Computed values

At the vdW-DF-C09 level, PbPd2Sc2 [No. 127] shows an electronic density of states near the Fermi level (within about 0.4 eV) of 0.560 states/eV per atom.
According to DFT-LDA, a neutral copper vacancy (site 1 of 2) in Cu2Nb [No. 194] (36 atoms per supercell) has an electronic density of states near the Fermi level (within about 0.4 eV) of 1.097 states/eV per atom.
According to DFT (PBEsol), gold on the silver site (next to 9 Ag and 3 Cu) in Ag2Al5Cu5 [No. 156] (site fraction 1/8) has an electronic density of states near the Fermi level (within about 0.4 eV) of 0.321 states/eV per atom.
According to r2SCAN meta-GGA, BFe6Ga2 [No. 157] has an electronic density of states near the Fermi level (within about 0.4 eV) of 0.489 states/eV per atom, a spin polarization near EF of -58.64 % and a maximum site-projected spin moment of 2.760 Bohr magnetons.